formula	space group	functional	result
RbCoO2	No. 122	DFT-r2SCAN	misfit strain for the best symmetry-preserving match to Fe(001) 3.1 %; minimum matching area on Fe(001) within 2% lattice mismatch 131 Å²; in-plane strain for the best simple symmetry-conserving match to the iron (001) substrate 3.1 %; misfit strain for the best simple lattice match to Fe(001) 3.1 %
Mn2IrTe	No. 129	DFT-r2SCAN	misfit strain for the best symmetry-preserving match to Fe(001) 1.5 %; minimum matching area on Fe(001) within 2% lattice mismatch 16 Å²; misfit strain for the best simple lattice match to Fe(001) 1.5 %
EuFe2As2 (europium iron arsenide)	No. 139	DFT-r2SCAN	misfit strain for the best symmetry-preserving match to Fe(001) 3.1 %; minimum matching area on Fe(001) within 2% lattice mismatch 131 Å²; misfit strain for the best simple lattice match to Fe(001) 3.1 %
Bi2Mn2O3Se2	I4/mmm	DFT-r2SCAN	misfit strain for the best symmetry-preserving match to Fe(001) 1.2 %; minimum matching area on Fe(001) within 2% lattice mismatch 16 Å²; in-plane strain for the best simple symmetry-conserving match to the iron (001) substrate 1.2 %; misfit strain for the best simple lattice match to Fe(001) 1.2 %
Li3Co5Fe2Se10	P-4m2	DFT-r2SCAN	misfit strain for the best symmetry-preserving match to Fe(001) 4.1 %; minimum matching area on Fe(001) within 2% lattice mismatch 74 Å²; misfit strain for the best simple lattice match to Fe(001) 4.1 %
MgMnSi	No. 129	DFT-r2SCAN	misfit strain for the best symmetry-preserving match to Fe(001) 2.6 %; minimum matching area on Fe(001) within 2% lattice mismatch 140 Å²; in-plane strain for the best simple symmetry-conserving match to the iron (001) substrate 2.6 %; misfit strain for the best simple lattice match to Fe(001) 2.6 %